Simulation summary

Within r²SCAN+rVV10, a surface O atom (bonded to H and 2 Hf; 0.6 Å below the adsorbate-free surface's top heavy atom) beside the adsorbed product of the step O-H* + Zr(NMe2)4 → O-Zr(NMe2)3* + HNMe2 on hydroxylated monoclinic HfO2(-111) slab carrying 2.3 terminal OH groups, 2.3 bridging OH groups and 2.3 H2O molecules per square nanometer of surface (θ = 0.76 nm⁻²) (remark: the product may have lower forms) is found to have an interatomic distance between bonded O and H atoms of 0.96 Å, a d_min(O–Hf) of 2.18 Å and a largest bonded O–Hf distance of 2.39 Å. Within r²SCAN+rVV10, an O atom (in C7H12HfNO; bonded to H and Hf, and to La of the surface; accepting an H bond from O) of the adsorbed product of the step O-Hf(C5H5)(NMe2)2* + H2O → O-Hf(C5H5)(NMe2)(OH)* + HNMe2 (earlier: HfCp(NMe2)3 binds at O-H and loses NMe2 as HNMe2) on hydroxylated hexagonal La2O3(0001) surface at a coverage of 10.0 OH nm⁻² (θ = 0.83 nm⁻²) (remark: one of several forms of this termination; the surface is metastable, as it has a lower form; the product may have lower forms) is found to have an interatomic distance between bonded O and H atoms of 0.96 Å, an interatomic distance between bonded O and Hf atoms of 2.12 Å, an O–La bond length to the surface of 2.73 Å, a H···A contact length of the accepted hydrogen bond (D = O) of 1.99 Å and a z − z(top heavy atom of the adsorbate-free surface) of 0.8 Å. An O atom (in C4H13MoN2O; bonded to H and Mo; accepting 2 H bonds from O) of the adsorbed product of the step O-Mo(NMe2)3* + H2O → O-Mo(NMe2)2(OH)* + HNMe2 (earlier: Mo(NMe2)4 binds at O-H and loses NMe2 as HNMe2) on OH-terminated α-cristobalite SiO2(101) bearing 4.9 single Si–OH groups per square nanometer (θ = 0.61 nm⁻²) was studied in r²SCAN+rVV10 (remark: not fully relaxed in its magnetic state; the product may have lower forms), where its interatomic distance between bonded O and H atoms equals 0.96 Å, its interatomic distance between bonded O and Mo atoms equals 2.00 Å, its shortest HB length r_HB (H to acceptor, accepted from O–H) equals 1.64 Å and its z − z(top heavy atom of the adsorbate-free surface) equals 1.5 Å. A surface O atom (bonded to H and 2 Zn; donating an H bond to O; 0.2 Å above the adsorbate-free surface's top heavy atom) beside reacted iPrOH (split into C3H7O (on Zn) and H (on O)) on hydroxylated wurtzite ZnO(0001), with 5.6 bridging OH per nm² (coverage 0.92 per nm²) was studied in r²SCAN+rVV10 (remark: the slab has an unscreened polarization field; other products may be lower), where its interatomic distance between bonded O and H atoms equals 0.97 Å, its d_min(O–Zn) equals 1.98 Å, its largest bonded O–Zn distance equals 2.06 Å and its length of the hydrogen bond donated to oxygen, measured between H and the acceptor equals 1.86 Å.